Calculated properties

## m-hafnium(IV) oxide, niobium–aluminum defect pair (Nb_Hf–Al_Hf), lowest-energy configuration for each charge state
HSE06 results
remark: not checked against measurements
lowest principal value of the elastic dipole (positive if it expands the crystal) (charge 0): -19.3 eV
middle principal value of the elastic dipole (positive if it expands the crystal) (charge 0): -11.9 eV
highest principal value of the elastic dipole (positive if it expands the crystal) (charge 0): -6.4 eV